the reaction Ru(Me-amd)2(CO)2* → Ru(CH3NC(CH3)NCH2)(Me-amd)(CO)2* + H* on Ru(0001) precovered with 5.0 O per nm² (1.59 nm² cell, Me-amd: N,N'-dimethylacetamidinate) was studied in harmonic transition-state theory on rev-vdW-DF2 (remark: this method missed its lab check on clean surfaces' barriers; may be too fast, as any rise to the separated fragments isn't counted), where its log10 of the forward rate constant in s⁻¹ (200 °C) equals 6.7, its log10 of the forward rate constant in s⁻¹ (300 °C) equals 7.9, its log10 of the forward rate constant in s⁻¹ (400 °C) equals 8.7 and its log10 of the reaction probability per collision from the gas (300 °C, if the layer doesn't block it) equals 0.0.
the H-elimination step cyclo[C(CHCH)CHCHCHCH]* → cyclo[C(CHC)CHCHCHCH]* + H* on an Mo(110) slab was studied in harmonic transition-state theory on optB88-vdW//rev-vdW-DF2 (remark: the same calculation in rev-vdW-DF2 missed its lab check on barriers), where its log10 of the forward rate constant in s⁻¹ (200 °C) equals 7.5, its log10 of the forward rate constant in s⁻¹ (300 °C) equals 8.5, its log10 of the forward rate constant in s⁻¹ (400 °C) equals 9.2 and its log10 of the backward rate constant in s⁻¹ (300 °C, per site at unit coverages) equals 5.6.